r2SCAN+rVV10 gives monoclinic GaCr5 (C2/m) a total magnetic moment per atom of 0.00 Bohr magnetons per atom.